## ZrZn₂Sn(110) in No. 123
DFT (r2SCAN) results
surface energy: 1.10 J/m2

## perovskite gadolinium scandate(021)
DFT (r2SCAN) results
surface energy: 1.62 J/m2

## 1T-niobium ditelluride(0001)
r2SCAN+D4 results
surface energy: 0.15 J/m2

## AgCd2InSe4 in I-42m, (110) surface
DFT (r2SCAN) results
surface energy: 0.36 J/m2